Simulation summary

Within SevenNet-0 (machine-learned potential), YBiO3 (P3m1) (1 + 1 superlattice) is found to have a bulk modulus of 109 GPa.

Within OFR2, rhombohedral ScSbIn2O6 (R3, No. 146) (1/1 superlattice) is found to have a formation energy of -1.99 eV/atom.

Within DFT-r2SCAN, tetragonal U2SbAsSe2 (P-4m2, No. 115) (1/1 superlattice) is found to have a magnetic moment of 0.91 μB/atom.

Within r²SCAN+rVV10, a nanosheet of ZnSnO3 (parallel bilayer, O-on-Zn stacking) is found to have a work function of 5.35 eV.

trigonal IrTeF (P3m1, No. 156) was studied in rev-vdW-DF2, where its volume equals 18.6 Å³/atom.

Within HISS, trigonal Pt2Al3 (P-3m1, No. 164) is found to have a volume of 15.8 Å³/atom.

rhombohedral Ti2Al3Pt3 (R-3m, No. 166) (1/1 superlattice) was studied in rev-vdW-DF2, where its formation energy equals -0.76 eV/atom.

Within PET-OMAD-S (machine-learned potential), Ba2CaMgPb2 (Pmc21) (1 + 1 superlattice) is found to have a formation energy of -0.55 eV/atom.

Within DFT-HSE06, CsAuSeS (Pmc21) (2 + 2 superlattice) is found to have a volume of 31.7 Å³/atom.

Within rVV10, trigonal TiMoS2Te2 (P3m1, No. 156) is found to have a theoretical band gap of 0.00 eV.

orthorhombic ScRuGa (Imma, No. 74) was studied in DFT-r2SCAN, where its formation energy equals -0.64 eV/atom.

orthorhombic HfTi2AlN (Cmcm, No. 63) was studied in DFT-PBEsol, where its volume equals 14.5 Å³/atom.

Within MACE-MPA-0+D3(BJ) (machine-learned potential), trigonal ordered In0.5Ga0.5As (P3m1, No. 156) (2/2 superlattice) is found to have a shear modulus (Hill average) of 24.88 GPa, a Young's modulus (Hill average) of 65.48 GPa, a Poisson's ratio (Hill average) of 0.316, a Vickers hardness (empirical estimate) of 3.757 GPa, a longitudinal speed of sound in a polycrystal of 4.152 km/s and a transverse speed of sound in a polycrystal of 2.154 km/s.

monoclinic Pd2Pt2CoNi (P2_1/m, No. 11) (2/2 superlattice) was studied in PET-OMat-S (machine-learned potential), where its bulk modulus equals 181 GPa.

monoclinic KZrO3 (C2/m, No. 12) was studied in DFT (LDA), where its theoretical band gap equals 3.14 eV.

tetragonal PdNiSi (P4/nmm, No. 129) was studied in WC, where its theoretical band gap equals 0.00 eV.